Within transition-state theory on optB88-vdW//r²SCAN+rVV10, trimethylindium adsorbed on a full inhibitor layer of (dimethylamino)trimethylsilane (bound by SiMe3(NMe2) + H* → SiC3H9* + C2H7N; 2.8 per nm²), less one molecule per cell, on amorphous SiO2 with 4.1×10¹⁴ OH/cm² (1.45 nm² periodic slab model) (remark: not checked against measurements; one patch of a glass that a learned potential made; the slab has a lower form; with estimated vibrations) is found to have an Arrhenius Ea for molecular desorption at 250 °C of 0.74 eV, a log10 of the molecular desorption rate constant in s⁻¹ at 150 °C of 10.4 and a log10 of the molecular desorption rate constant in s⁻¹ at 250 °C of 12.1.